Crystal  Space group  Case  Method  Remark  Formation enthalpy [eV]
CuIn5S4Se4  P-42m, tetragonal  neutral V_In (next to 2 S and 2 Se), relative to the pure elements, supercell of 28 atoms  r2SCAN+D3(BJ)-ATM  doubtful: it includes the strain energy of another functional's geometry  4.1